Simulation summary

oxygen vacancy near the a-Al₂O₃/a-InGa₃Zn₂O₈ interface, 1.6 Å deep in the a-InGa₃Zn₂O₈ layer measured from interface 2, bonded to 1 Ga and 2 Zn by TASK (remark: one site in one model; a metastable level in HSE06; the same calculation in HSE06 missed its lab check) => transition level above valence band of amorphous InGa3Zn2O8 (+1/0) 1.70 eV
V_O–N complex near the a-HfO₂/a-InGa₃Zn₂O₈ interface, d_int = 0.1 Å (in a-HfO₂, from interface #2) by HSE06 (remark: one site in one model; a metastable level; this method missed its lab check) => transition level above valence band of amorphous InGa3Zn2O8 (0/-1) 1.59 eV